DFT results

| compound | space group | case | method | remark | result | measured |
|---|---|---|---|---|---|---|
| TiCu2Ga | Fm-3m, No. 225 | - | DFT-r2SCAN | - | elastic stiffness c44 98.40 GPa; Poisson's ratio from the Hill-averaged bulk and shear moduli 0.345 | - |
| CaAg6Sn2 | P4/mmm, No. 123 | - | rev-vdW-DF2 | - | DOS within ~0.2 eV of EF 0.300 states/eV per atom | - |
| Ta3Nb2MoC6 | P3m1, No. 156 | - | DFT-r2SCAN | - | cell volume per atom 11.1 A^3/atom | - |
| Zr8C4O | P-4m2, No. 115 | +1.5% biaxial (001) strain at constant perpendicular cell length | r2SCAN-L | - | DOS within ~0.4 eV of EF 0.536 states/eV per atom | - |
| HfMo6P4 | P-6m2, No. 187 | - | DFT-HSE06 | - | calculated electronic band gap 0.00 eV | - |
| Zr4CoSi4 | C2/m, No. 12 | - | DFT-r2SCAN | - | Co-site bond length averaged over the 4 nearest neighbours 2.286 angstrom | - |
| Sc4AuAg2Cd | R-3m, No. 166 | - | LDA (VWN) | - | calculated electronic band gap 0.00 eV | - |
| ordered Ge0.75Si0.25C | P-6m2, No. 187 | under uniaxial strain of -1% in the [11-20] direction | HLE16 | - | hole conductivity effective mass (directional harmonic mean) 0.976 m0 | - |
| NbMo2PtTe8 | P2/m | - | LDA (VWN) | - | DOS within ~0.4 eV of EF 0.703 states/eV per atom | - |
| MgGeO2 | Cm | - | rev-vdW-DF2 | doubtful: it relaxed to a cell whose proportions differ from the given one's by over 8% | electron band mass 0.62 m0 | - |
| Pt3Ni2CuAl6 | Cmmm | -2.25% biaxial strain in the (001) plane | DFT-PBEsol | - | cell volume per atom 13.2 A^3/atom | - |
| SrCrO2 | P4/mmm, No. 123 | +2% biaxial strain parallel to (100) | PBEsol+SOC | - | magnetization M 0.00 Bohr magnetons per atom | - |
| YGeTaO6 | P-31c, No. 163 | - | DFT-r2SCAN | - | cell volume per atom 12.2 A^3/atom | - |
| orthorhombic NiGe | Pnma | +2% biaxial strain in the (001) plane, other dimensions held | DFT-r2SCAN | doubtful | strain energy 10.95 meV atom⁻¹ | - |
| Fe4IrPdGe2 | P-4m2 | - | rVV10 | - | magnetization M 1.14 Bohr magnetons per atom | - |
| C14H14N4O6 | P-1, No. 2 | external pressure of 1.5 GPa | TPSSh | - | calculated electronic band gap 2.95 eV | - |
| TiPdAu | I4mm, No. 107 | - | PBEsol+DMFT | - | largest persistent d-electron local moment in the paramagnet 0.134 Bohr magnetons; maximum short-time (τ = 0) d-shell moment 1.611 Bohr magnetons; quasiparticle mass enhancement factor m*/mb 1.166 | - |
| NaZrPO5 | C2/c, No. 15 | +3.6% biaxial strain parallel to (001) | HSE06+BSE | - | median energy of optical excitations 8.762 eV | - |
| BaAgIn6 | P4/mmm, No. 123 | - | PET-OMAD-S (machine-learned potential) | - | softest optical mode frequency at q = 0 (negative if unstable) 19.76 cm^-1 | - |
| Sr3Li2Zn2As4 | P-3m1 | - | DFT-r2SCAN | - | cell volume per atom 23.1 A^3/atom | - |
| Ne | P63/mmc, No. 194 | external pressure of 1.5 GPa | rVV10 | - | compression modulus 13 GPa | Ne (solid, Fm-3m) at ambient pressure: bulk modulus 1.01 GPa (13.5 K) |
| VFe | P4/nmm, No. 129 | - | DFT-HSE06 | doubtful | DOS within ~0.2 eV of EF 0.319 states/eV per atom; spin polarisation in the vicinity of the Fermi level 0.24 %; maximum local spin moment 2.785 Bohr magnetons | VFe (CsCl type, ordered, Pm-3m): ordered moment 1.14 μB (for Fe, approximate, derived from sublattice moments of 80% ordered sample) |
| GaSbO4 | Pnc2, No. 30 | - | DFT-r2SCAN | - | compression modulus 216 GPa | - |
| EuAgTeF | P4/nmm, No. 129 | - | SOGGA | - | magnetization M 1.75 Bohr magnetons per atom | - |